Simulation summary

orthorhombic niobium tungsten silicide (NbWSi) in Pnma, #62 / r²SCAN / ρ$_{calc}$ 10.86 g cm⁻³ / signed distance to the hull of all other phases (positive above) 26 meV/atom / cohesive energy 6.79 eV/atom / electronic DOS g(E$_F$) 0.56 per eV per atom
tetragonal yttrium tantalum vanadium oxide (Y$_8$TaV$_7$O$_{32}$) in I$\bar{4}$, #82 / B3LYP / ρ$_{calc}$ 5.00 g cm⁻³ / signed distance to the hull of all other phases (positive above) 56 meV/atom
orthorhombic thallium cadmium bromide (TlCdBr$_3$) in Pnma, #62 / r²SCAN / ρ$_{calc}$ 6.05 g cm⁻³ / signed distance to the hull of all other phases (positive above) -12 meV/atom / cohesive energy 2.47 eV/atom
eta-Hf$_3$N$_2$ / GGA-PBEsol / ρ$_{calc}$ 13.75 g cm⁻³ / signed distance to the hull of all other phases (positive above) -7 meV/atom / electronic DOS g(E$_F$) 0.29 per eV per atom
Sn2SeS in Pmc21 / r2SCAN+rVV10 / ρ$_{calc}$ 5.57 g cm⁻³ / signed distance to the hull of all other phases (positive above) 5 meV/atom / cohesive energy 3.67 eV/atom
orthorhombic sodium yttrium titanium oxide (NaYTiO$_4$) in Pbcm, #57 / r²SCAN / ρ$_{calc}$ 4.27 g cm⁻³ / signed distance to the hull of all other phases (positive above) 23 meV/atom / cohesive energy 6.29 eV/atom
monoclinic nickel palladium antimonide (NiPdSb$_6$) in C2/m, #12 / r2SCAN+rVV10 / ρ$_{calc}$ 7.39 g cm⁻³ / signed distance to the hull of all other phases (positive above) 30 meV/atom / cohesive energy 3.45 eV/atom / electronic DOS g(E$_F$) 0.58 per eV per atom
triclinic Mn$_7$As$_{10}$O$_{18}$Br$_8$ in P$\bar{1}$, #2 / r2SCAN+U+rVV10 / ρ$_{calc}$ 4.36 g cm⁻³ / signed distance to the hull of all other phases (positive above) -7 meV/atom
monoclinic Mn-Zn-Bi compound MnZnBi in P2$_1$/m, #11 / r²SCAN / ρ$_{calc}$ 8.84 g cm⁻³ / signed distance to the hull of all other phases (positive above) 87 meV/atom / cohesive energy 2.31 eV/atom / electronic DOS g(E$_F$) 0.41 per eV per atom
tetragonal manganese zinc nitride (Mn$_7$ZnN$_2$) in P4/mmm, #123 / r2SCAN+rVV10 / ρ$_{calc}$ 6.60 g cm⁻³ / signed distance to the hull of all other phases (positive above) -20 meV/atom / cohesive energy 3.94 eV/atom / electronic DOS g(E$_F$) 0.25 per eV per atom
triclinic Zr$_{15}$PoO$_{32}$ in P1, #1 / r²SCAN / ρ$_{calc}$ 6.04 g cm⁻³ / signed distance to the hull of all other phases (positive above) 8 meV/atom / cohesive energy 7.29 eV/atom
cubic Hf-Rh-Au compound HfRh$_2$Au in Fm$\bar{3}$m, #225 / r²SCAN / ρ$_{calc}$ 14.98 g cm⁻³ / signed distance to the hull of all other phases (positive above) 163 meV/atom / cohesive energy 5.76 eV/atom / electronic DOS g(E$_F$) 1.00 per eV per atom
monoclinic lanthanum niobium oxide (LaNb$_3$O$_9$) in P2$_1$/m, #11, ISPIN = 1 / r²SCAN / ρ$_{calc}$ 5.10 g cm⁻³ / cohesive energy 6.87 eV/atom
rhombohedral bismuth selenide (Bi$_8$Se$_9$) in R$\bar{3}$m, #166 / r2SCAN+rVV10 / ρ$_{calc}$ 7.82 g cm⁻³ / signed distance to the hull of all other phases (positive above) 4 meV/atom / cohesive energy 3.01 eV/atom / electronic DOS g(E$_F$) 0.04 per eV per atom
orthorhombic Ag$_2$SiSe$_3$ in Cmc2$_1$, #36 / r²SCAN / ρ$_{calc}$ 5.38 g cm⁻³ / signed distance to the hull of all other phases (positive above) 33 meV/atom / cohesive energy 3.32 eV/atom
trigonal lithium nickel niobium oxide (Li$_5$NiNb$_6$O$_{18}$) in P3, #143 / r²SCAN / ρ$_{calc}$ 4.89 g cm⁻³ / signed distance to the hull of all other phases (positive above) 39 meV/atom / cohesive energy 6.08 eV/atom / electronic DOS g(E$_F$) 0.13 per eV per atom
orthorhombic calcium yttrium sulfide (CaY$_2$S$_4$) in Pnma, #62 / r²SCAN / ρ$_{calc}$ 3.46 g cm⁻³ / signed distance to the hull of all other phases (positive above) -1 meV/atom / cohesive energy 5.59 eV/atom [lab value: density = 3.48 g/cm³ (Yb3S4 type, low-temperature modification, X-ray)]
orthorhombic ScAsTe in Pnma, #62 / r2SCAN+rVV10 / ρ$_{calc}$ 6.17 g cm⁻³ / signed distance to the hull of all other phases (positive above) 22 meV/atom / cohesive energy 4.40 eV/atom
Sc3MgRu2 in P4/mmm / r²SCAN / ρ$_{calc}$ 5.29 g cm⁻³ / signed distance to the hull of all other phases (positive above) -7 meV/atom / cohesive energy 4.89 eV/atom / electronic DOS g(E$_F$) 0.60 per eV per atom
monoclinic CrTe$_{16}$Se$_7$O$_{56}$ in Cm, #8 / HSE06+D3 / ρ$_{calc}$ 4.91 g cm⁻³ / signed distance to the hull of all other phases (positive above) 48 meV/atom
Li2BaAu in R3m / r2SCAN+rVV10 / ρ$_{calc}$ 5.41 g cm⁻³ / signed distance to the hull of all other phases (positive above) 21 meV/atom / cohesive energy 2.69 eV/atom / electronic DOS g(E$_F$) 0.44 per eV per atom
tetragonal palladium titanium oxide (PdTi$_2$O$_6$) in P4$_2$/mnm, #136 / r2SCAN+U / ρ$_{calc}$ 5.22 g cm⁻³ / signed distance to the hull of all other phases (positive above) 27 meV/atom
cubic Mg$_{32}$GeC$_{15}$ in Im$\bar{3}$m, #229 / r2SCANh / ρ$_{calc}$ 2.60 g cm⁻³ / signed distance to the hull of all other phases (positive above) 188 meV/atom
monoclinic CuNb$_4$Te$_2$Se$_6$ in C2/m, #12 / r²SCAN / ρ$_{calc}$ 6.51 g cm⁻³ / signed distance to the hull of all other phases (positive above) 48 meV/atom / cohesive energy 4.60 eV/atom / electronic DOS g(E$_F$) 0.42 per eV per atom